Zn2Mg2SeTe3 (R3m), -1% axial strain in the [11-20] direction by r²SCAN (remark: without LO-TO splitting) → top optical phonon 293 cm⁻¹
ScNiSn (F-43m) by HSE → density of states within about 0.2 eV of the Fermi level 0.725 states/eV per atom, mean Fermi velocity 4.374 10⁵ m/s
Fe2CoNiPd4P4 (I-42m), +2.25% [100]/[001] shear strain by GGA-PBEsol → lowest optical phonon at the zone centre (negative if imaginary) 66.82 cm⁻¹
CuAl (P4mm) by HSEsol+SOC → density of states within about 0.2 eV of the Fermi level 0.263 states/eV per atom
Pt2Si3 (P63/mmc) by HSE → calculated band gap 0.00 eV
AgBO2 (C2/m) by HSE12s → mean electron mass 0.69 electron masses
La4Se3SCl4 (Pm), biaxial ε_∥ = +2.4%, (001) plane by GGA-PBEsol (remark: doubtful) → static permittivity 21.7
Pd2In (Fd-3m) by optB88-vdW → volume 18.4 Å³ per atom